1. gaseous CuCl(NMe3)⁺, doublet, cation of: chloro(trimethylamine)copper: ωB97X-D3(BJ) zero-point energy 3.399 eV
2. low-density non-crystalline InGaZnO4 (mass density 4.75 g/cm³), H atom (neighbours Zn at 1.55 Å (which has 2 O); nearest O at 2.78 and 2.85 Å) at interstitial H (charge -1; as H on metal; nearest metals Zn at 1.6 Å, In at 2.5 Å, Zn at 2.7 Å, Zn at 3.0 Å and In at 3.1 Å): HSE06 on r2SCAN geometries (remark: such values missed their lab check, which had only other elements; a learned potential made the glass; usually not the lowest form at this charge; includes a lasting rearrangement of the glass) quadrupole coupling C_Q of ²H 0.074 MHz, field-gradient asymmetry η 0.08